Simulation summary

compound & space group & theory & result \\
\hline
CeRu2Ge2 & I4/mmm & r2SCAN meta-GGA & mean Bader basin volume V_Bader of Ce 20.2 Å³; mean Bader basin volume V_Bader of Ru 18.7 Å³; mean Bader basin volume V_Bader of Ge 16.8 Å³ \\
Hf1 Ni1 Zr1 & Ima2, orthorhombic & r2SCAN meta-GGA & mean Bader basin volume V_Bader of Hf 18.9 Å³; mean Bader basin volume V_Bader of Zr 17.3 Å³; mean Bader basin volume V_Bader of Ni 17.9 Å³ \\
S1 Sb4 Te2 & R-3m, rhombohedral & r2SCAN+rVV10 & mean Bader basin volume V_Bader of Sb 28.6 Å³; mean Bader basin volume V_Bader of Te 37.0 Å³; mean Bader basin volume V_Bader of S 24.5 Å³ \\
Ni4 Pt1 Rh4 & I4/mmm, tetragonal & r2SCAN meta-GGA & mean Bader basin volume V_Bader of Ni 10.5 Å³; mean Bader basin volume V_Bader of Rh 14.1 Å³; mean Bader basin volume V_Bader of Pt 16.8 Å³ \\
KCuRuF6 & C2 & r2SCAN meta-GGA & mean Bader basin volume V_Bader of K 20.3 Å³; mean Bader basin volume V_Bader of Cu 9.9 Å³; mean Bader basin volume V_Bader of Ru 12.1 Å³; mean Bader basin volume V_Bader of F 15.3 Å³ \\
Cu4 Ge3 Y2 Zn1 & P-4m2, tetragonal & r2SCAN meta-GGA & mean Bader basin volume V_Bader of Y 15.6 Å³; mean Bader basin volume V_Bader of Cu 15.0 Å³; mean Bader basin volume V_Bader of Zn 15.0 Å³; mean Bader basin volume V_Bader of Ge 19.7 Å³ \\
C14H9CuNO5 & P21, monoclinic & r2SCAN+rVV10 & mean Bader basin volume V_Bader of N 11.4 Å³; mean Bader basin volume V_Bader of H 5.8 Å³; mean Bader basin volume V_Bader of Cu 11.1 Å³; mean Bader basin volume V_Bader of C 9.2 Å³; mean Bader basin volume V_Bader of O 15.4 Å³ \\
Gd1 Te4 Th1 & Imm2, orthorhombic & r2SCAN+rVV10 & mean Bader basin volume V_Bader of Gd 18.6 Å³; mean Bader basin volume V_Bader of Th 23.1 Å³; mean Bader basin volume V_Bader of Te 37.0 Å³ \\
C18H8F2S2 & P21/c, monoclinic & r2SCAN+rVV10 & mean Bader basin volume V_Bader of C 10.1 Å³; mean Bader basin volume V_Bader of H 6.6 Å³; mean Bader basin volume V_Bader of S 25.5 Å³; mean Bader basin volume V_Bader of F 15.6 Å³ \\
S1 Se3 Sn2 & P-1, triclinic & r2SCAN+rVV10 & mean Bader basin volume V_Bader of Sn 16.0 Å³; mean Bader basin volume V_Bader of Se 31.5 Å³; mean Bader basin volume V_Bader of S 29.2 Å³ \\
Ag6 Al1 Zn3 & P21/m, monoclinic & r2SCAN meta-GGA & mean Bader basin volume V_Bader of Ag 18.2 Å³; mean Bader basin volume V_Bader of Zn 13.5 Å³; mean Bader basin volume V_Bader of Al 10.7 Å³ \\
NpPt5Si & P4/mmm & r2SCAN meta-GGA & mean Bader basin volume V_Bader of Np 16.3 Å³; mean Bader basin volume V_Bader of Pt 18.7 Å³; mean Bader basin volume V_Bader of Si 8.1 Å³ \\
Hf1 Zn1 Zr1 & I4mm, tetragonal & r2SCAN meta-GGA & mean Bader basin volume V_Bader of Hf 19.9 Å³; mean Bader basin volume V_Bader of Zr 18.0 Å³; mean Bader basin volume V_Bader of Zn 20.9 Å³ \\
Dy1 Ge1 Sn1 & Cmcm, orthorhombic & r2SCAN meta-GGA & mean Bader basin volume V_Bader of Dy 17.7 Å³; mean Bader basin volume V_Bader of Sn 27.7 Å³; mean Bader basin volume V_Bader of Ge 25.3 Å³ \\
Ga1 Mn2 Rh3 & Cmmm, orthorhombic & r2SCAN meta-GGA & mean Bader basin volume V_Bader of Mn 10.3 Å³; mean Bader basin volume V_Bader of Rh 17.1 Å³; mean Bader basin volume V_Bader of Ga 11.1 Å³ \\
Cr1 Sn2 & Fddd, orthorhombic & r2SCAN meta-GGA & mean Bader basin volume V_Bader of Cr 13.9 Å³; mean Bader basin volume V_Bader of Sn 25.4 Å³ \\